DFT results

formula  symmetry  system  method  energy of cleavage [J m⁻²]
NbSeSBr2  P-1  2D form, 2 layers  PBE+D3(BJ)  0.3
AsSbSeTe2  R3m  sheet, 3 layers  PET-OMAD-S+D3(BJ) (machine-learned potential)  0.8
NbWReS6  Cm  2D form, 1 layer  MACE-MPA-0+D3(BJ) (machine-learned potential)  0.6
Zr2TiSe6  C2/m  2D form, 2 layers  r2SCAN+D3(BJ)  0.4